Simulation summary

Formula; Case; Theory; Remark; Result
amorphous InGaZnO4 of low density (5.53 g/cm³); "O atom (bonded to 1 In, 1 Ga and 1 Zn; 2.74 Å from the defect) at an O vacancy holding two H (charge +2; as one H on metal and a hydroxyl; the missing O was bonded to 1 Ga and 2 Zn; nearest metals Ga at 2.1 Å, Zn at 2.2 Å, Zn at 2.5 Å, Zn at 3.3 Å and Ga at 3.9 Å)"; HSE06 on r²SCAN geometries; "such values missed their lab check; a learned potential made the glass"; oxygen-17 quadrupolar coupling C_Q 5.78 MHz
Ga2O3 with an amorphous structure; O atom (bonded to 4 Ga at 1.90 to 2.10 Å), no defects, quench #1; r²SCAN with semicore states; "such values missed their lab check; a learned potential made the glass"; oxygen-17 quadrupolar coupling C_Q -4.40 MHz
a-In–Ga–Zn–O with cation ratio In:Ga:Zn = 1:3:2; "O atom (neighbours Ga at 1.90 Å (which has 5 O), Ga at 1.94 Å (4 O), Zn at 2.18 Å (4 O), In at 2.25 Å (5 O); 1.91 Å from the defect) at an O vacancy (charge +2; the missing O was bonded to 3 Ga; nearest metals Ga at 1.9 Å, Ga at 1.9 Å, Ga at 2.4 Å, Zn at 2.7 Å and Zn at 3.1 Å)"; DFT-r2SCAN; "such values missed their lab check; a learned potential made the glass"; "oxygen-17 quadrupolar coupling C_Q 2.60 MHz; quadrupolar asymmetry parameter ηQ 0.54"
a-In–Ga–Zn–O with cation ratio In:Ga:Zn = 3:1:1; O atom (bonded to 2 In and 1 Ga at 1.82 to 2.13 Å), no defects, quench #4; HSE06 on r²SCAN geometries; "such values missed their lab check; a learned potential made the glass"; oxygen-17 quadrupolar coupling C_Q 5.36 MHz
a-InZnO (In:Zn = 1:2); "O atom (of a hydroxyl; neighbours Zn at 2.04 Å (which has 4 O), In at 2.17 Å (4 O), In at 2.35 Å (6 O); H at 1.004 Å; 1.0 Å from the defect) at an O vacancy holding two H (charge +2; as one H on metal and a hydroxyl; the missing O was bonded to 2 In and 2 Zn; nearest metals Zn at 2.0 Å, In at 2.1 Å, In at 2.6 Å, Zn at 3.0 Å and Zn at 3.0 Å)"; DFT-r2SCAN; "such values missed their lab check; a learned potential made the glass; the sign means little, as η is near 1"; "oxygen-17 quadrupolar coupling C_Q -4.32 MHz; quadrupolar asymmetry parameter ηQ 0.99"
amorphous In-Ga-Zn oxide (In:Ga:Zn = 1:2:1); O atom (bonded to 2 Ga and 1 Zn at 1.80 to 1.95 Å), defect-free, quenched sample 3; r²SCAN with semicore states; "such values missed their lab check; a learned potential made the glass"; oxygen-17 quadrupolar coupling C_Q 5.20 MHz
a-InZnO (In:Zn = 1:3); "O atom (bonded to 1 In and 3 Zn; 3.94 Å from the defect) at an O vacancy holding two H (charge +2; as one H on metal and a hydroxyl; the missing O was bonded to 2 In and 2 Zn; nearest metals Zn at 1.8 Å, Zn at 2.3 Å, In at 2.5 Å, In at 2.6 Å and Zn at 2.8 Å)"; LAK on r²SCAN geometries; "such values missed their lab check; a learned potential made the glass"; oxygen-17 quadrupolar coupling C_Q -1.78 MHz
amorphous In-Ga-Zn oxide (In:Ga:Zn = 1:3:6); "O atom (bonded to 1 Ga and 2 Zn; 3.35 Å from the defect) at interstitial H (charge -1; as a hydroxyl; nearest metals Zn at 2.3 Å, Zn at 2.4 Å, Ga at 2.4 Å, Zn at 2.7 Å and Zn at 2.9 Å)"; LAK on r²SCAN geometries; "such values missed their lab check; a learned potential made the glass; metals trap two of the electrons, and in HSE06 such forms are almost never as stable as charge +1"; oxygen-17 quadrupolar coupling C_Q 4.50 MHz
amorphous In-Ga-Zn oxide (In:Ga:Zn = 1:1:4); "O atom (bonded to 4 Zn; 2.67 Å from the defect) at an O vacancy (charge +2; the missing O was bonded to 1 Ga and 3 Zn; nearest metals Zn at 1.8 Å, Zn at 2.3 Å, Zn at 2.3 Å, Ga at 2.3 Å and Ga at 3.2 Å)"; DFT-r2SCAN; "such values missed their lab check; a learned potential made the glass; includes a lasting rearrangement of the glass"; "oxygen-17 quadrupolar coupling C_Q -2.72 MHz; quadrupolar asymmetry parameter ηQ 0.27"
a-GaZnO (Ga:Zn = 5:1); "O atom (bonded to 3 Ga; 3.26 Å from the defect) at interstitial H (charge -1; as a hydroxyl; nearest metals Ga at 2.5 Å, Ga at 2.6 Å, Ga at 2.6 Å, Ga at 2.7 Å and Ga at 2.8 Å)"; HSE06 on r²SCAN geometries; "such values missed their lab check; a learned potential made the glass; metals trap two of the electrons, and in HSE06 such forms are almost never as stable as charge +1"; oxygen-17 quadrupolar coupling C_Q 4.71 MHz
a-GaZnO (Ga:Zn = 1:2); "O atom (bonded to 1 Ga and 2 Zn; to 1 Ga and 3 Zn without the defect; 3.39 Å from the defect) at an O vacancy holding one H (charge -1; as H on metal; the missing O was bonded to 1 Ga and 3 Zn; nearest metals Zn at 1.5 Å, Zn at 1.6 Å, Zn at 1.8 Å, Zn at 2.0 Å and Zn at 3.3 Å)"; DFT-r2SCAN; "such values missed their lab check; a learned potential made the glass; metals trap two of the electrons, and in HSE06 such forms are almost never as stable as charge +1"; "oxygen-17 quadrupolar coupling C_Q 4.88 MHz; quadrupolar asymmetry parameter ηQ 0.17"
a-In–Ga–Zn–O with cation ratio In:Ga:Zn = 2:1:3; "O atom (bonded to 2 In and 1 Zn; 3.09 Å from the defect) at interstitial H (charge -1; as H on metal; nearest metals Zn at 1.6 Å, Zn at 1.9 Å, Zn at 2.1 Å, Zn at 2.3 Å and Zn at 3.0 Å)"; DFT-r2SCAN; "such values missed their lab check; a learned potential made the glass; usually not the lowest form at this charge"; "oxygen-17 quadrupolar coupling C_Q 4.15 MHz; quadrupolar asymmetry parameter ηQ 0.80"